At the GGA-PBEsol level, Rb$_\text{Ba}$ (8-fold site) in IrBa$_4$O$_6$ [R$\bar{3}$c] (1/16 substitution) shows a substitution energy of 2.68 eV.
At the HSE level, Zn$_2$Si$_2$P$_3$Sb [C2] shows a mean distance from Si to its 4 nearest neighbours of 2.337 Å.
At the mBEEF level, a zinc blende InP(110) slab [F$\bar{4}$3m] (18.7-Å-thick slab) shows an electron affinity of 4.19 eV. In the lab, it shows an electron affinity of 4.38 eV (single crystal, (110) face, photoelectric threshold minus gap).
According to GGA-PBEsol, a Rh$_3$Ru(110) slab [P4/mmm] (7.5-Å-thick slab) has a work function of 5.18 eV.
According to rVV10, Mo5S7SeTe2 [Cm] has a volume of 20.5 Å³/atom.
At the LDA level, a two-dimensional (2D) nanosheet of NiPtS$_4$ [P2/m] (1L nanosheet) shows a calculated band gap of 0.66 eV.
At the LAK level, a two-dimensional (2D) nanosheet of TaSe$_2$H [R3m] (1L nanosheet) shows an electron affinity of 3.47 eV.
According to r²SCAN, ZnCd$_4$S$_3$Se$_2$ [Cm] has a mean electron effective mass of 0.13 m_e.
At the r²SCAN level, the (001) surface of TlCl [Fm-3m] (15.8 Å film) shows an electron affinity of 2.67 eV.
According to r²SCAN, a Co$_3$W(100) slab [I4/mmm] (8.9-Å-thick slab) (remark: doubtful) has a work function of 4.54 eV.
At the LDA level, an AuYSi(11$\bar{2}$0) slab [P$\bar{6}$m2] (6.4-Å-thick slab) shows a work function of 4.40 eV.
At the r²SCAN level, TiBaP$_2$O$_8$ [P$\bar{3}$] shows a formation energy of -3.02 eV/atom.